DFT results

Ge1 N8 Si3 Zr2 (space group No. 166) was studied in PET-OMat-S (machine-learned potential), where its elastic constant C44 equals 62.50 GPa, its highest zone-centre vibration of the computed cell equals 897.1 cm⁻¹, its energy of mixing from Ge3Si3N8 and Zr3Si3N8 in the R-3m structure equals 51.91 meV/atom, its Poisson's ratio (Hill average) equals 0.366, its longitudinal speed of sound in a polycrystal equals 7.926 km/s and its transverse speed of sound in a polycrystal equals 3.639 km/s.